Computed values

DFT-PBEsol gives Al3PAs2 (P3m1) (4 GPa) a lattice constant a of 3.905 Å, a lattice constant c of 9.567 Å, a density of 3.441 g/cm³, a mean distance to the nearest neighbour of 2.376 Å, a shortest distance from As to its first shell of neighbours of 2.404 Å and a longest distance from As to its first shell of neighbours of 2.419 Å.
DFT-PBE gives Sr2TiSnO6 (P4/mmm) a theoretical band gap of 1.99 eV.
DFT (LDA) gives CoNi4Si10 (I4/m) (-2% biaxial strain parallel to (001)) a density of states within about 0.4 eV of the Fermi level of 0.215 states/eV per atom.
hybrid DFT (HSE06) predicts that SnSi2O6 (C2) (lattice fixed to that of TiSi2O6) has a theoretical band gap of 5.21 eV.
DFT-PBE predicts that Sc3Ge2Cl (P-3m1) has a volume of 21.6 Å³/atom.
PBEsol+D3(BJ) predicts that GaBP2 (R3m) has a bulk modulus of 116 GPa.
DFT-PBEsol gives Ti4NbN5 (R-3m) (+1.6% uniaxial deformation along [0001]) a density of states within about 0.2 eV of the Fermi level of 0.419 states/eV per atom, an energy relative to the unstrained cell of 2.760 meV/atom and a uniaxial stress, positive in tension of 6.090 GPa.
DFT-PBE gives InSc3O6 (R3) a lattice constant a of 5.418 Å, a lattice constant c of 14.51 Å, a density of 4.670 g/cm³, a mean distance to the nearest neighbour of 2.087 Å, a shortest distance from Sc to its first shell of neighbours of 2.076 Å and a longest distance from Sc to its first shell of neighbours of 2.222 Å.
DFT (LDA) gives TiNbSi4 (Amm2) a density of 4.995 g/cm³, a mean distance to the nearest neighbour of 2.486 Å, a lattice constant a of 3.555 Å, a lattice constant b of 3.500 Å, a lattice constant c of 13.52 Å and a mean distance from the Nb site to its 10 nearest neighbours of 2.682 Å.
MACE-MPA-0 (machine-learned potential) predicts that NaLaSn2O6 (I-42m) has an energy of formation of -2.25 eV/atom.
PET-OMat-S (machine-learned potential) gives Ir3NiSi4 (R3) a bulk modulus of 220 GPa.
DFT-PBE gives W3Mo2 (Fmmm) (-1% biaxial strain in the (001) plane) a density of states within about 0.2 eV of the Fermi level of 0.542 states/eV per atom and a mean in-plane stress, positive in tension of -5.382 GPa.